Computed values

Ge adatom on Zn(0001) / RPBE (remark: the same calculation in r2SCAN+rVV10 missed its lab check on barriers) / hopping diffusion barrier in the easiest direction 0.082 eV